Computed values

1. w-AlN, Al-site Y adjacent to Al-site Ga, charge +1, spin 1/2, about C1 symmetry, nucleus: Y with 5 N at 2.14 to 2.85 Å, part of the defect, 2.2 Å from the atom with the most spin: HSE (remark: the isotropic part lacks core polarization) A_iso(⁸⁹Y) -16.9 MHz, ⁸⁹Y dipolar hyperfine coupling constant T (A∥ = A_iso + 2T) -13.4 MHz
2. cubic Y2O3 (Ia-3), Ge on Y's site next to N on O's site, charge +3, spin 1/2, on the Y site with 6 O at a mean 2.28 Å, about C1 symmetry, nucleus: Y with 6 O at 2.18 to 2.42 Å, 3.3 Å from the atom with the most spin: PBEsol on HSE06 geometries (remark: the isotropic part lacks core polarization) A_iso(⁸⁹Y) -7.54 MHz, ⁸⁹Y dipolar hyperfine coupling constant T (A∥ = A_iso + 2T) -1.44 MHz
3. zircon-type ZrSiO₄, vacant O site adjacent to Zr-site Y, charge 0, spin 1/2, about Cs symmetry, nucleus: Y with 7 O at 2.17 to 2.37 Å, part of the defect, 3.7 Å from the atom with the most spin: HSE (remark: this charge is never the stable one; the isotropic part lacks core polarization) A_iso(⁸⁹Y) -9.55 MHz, ⁸⁹Y dipolar hyperfine coupling constant T (A∥ = A_iso + 2T) -2.20 MHz
4. monoclinic HfO₂ (No. 14), Hf-site Y adjacent to Hf-site Sc, charge -1, spin 1/2, about C1 symmetry, nucleus: Y with 7 O at 2.18 to 2.37 Å, part of the defect, 3.63 Å from the atom with the most spin: PBEsol on HSE06 geometries (remark: this charge is never the stable one; the isotropic part lacks core polarization) A_iso(⁸⁹Y) 0.99 MHz, ⁸⁹Y dipolar hyperfine coupling constant T (A∥ = A_iso + 2T) 0.06 MHz